compound & case & theory & remark & result \\
\hline
amorphous In-Ga-Zn-O (In:Ga:Zn = 2:3:1) & In atom (bonded to 6 O; 3.45 Å from the defect) at an O vacancy with one H 2.6 Å away (charge -1; as H on metal; the missing O was bonded to 3 In; the metals nearest to the vacant site are In at 1.5 Å, In at 2.0 Å, In at 2.3 Å, Ga at 3.1 Å and Zn at 3.2 Å) & r²SCAN & such values missed their lab check, which had only other elements; a learned potential made the glass; metals trap two of the electrons, and in HSE06 such forms are almost never as stable as charge +1 & C_Q (e²qQ/h) of ¹¹⁵In 253 MHz; quadrupolar asymmetry parameter η$_Q$ 0.69 \\
amorphous ternary oxide containing indium and gallium in a mole ratio of 1 to 1 & In atom (bonded to 5 O at 2.11 to 2.22 Å), defect-free, quenched sample 6 & r2SCAN with semicore states & such values missed their lab check, which had only other elements; a learned potential made the glass; the sign means little, as η is near 1 & C_Q (e²qQ/h) of ¹¹⁵In -225 MHz \\